DFT results

At the HSE06 hybrid DFT level, intermetallic NiRuAl3 (space group #107) shows a calculated band gap of 0.00 eV.
According to HSEsol, gold copper oxide (AuCuO) (space group #11) (ε_biax = +1% in the (100) plane) has a calculated band gap of 1.46 eV.